First-principles data

When Na4MgSi2Te6 (space group No. 5) is calculated with r²SCAN+rVV10, the energy separation between the two highest valence bands is 0.01 eV. We ran r²SCAN+rVV10 shifted to the HSE06 gap on C10H20N2O2 (space group No. 2) and found that its long-wavelength index of refraction is 1.58, its electronic part of the relative permittivity (εel) is 2.51, its index of refraction n for 589 nm light is 1.60, its optical birefringence (λ → ∞) is 0.124, its Δn at 589 nm is 0.132 and its Abbe's number is 55.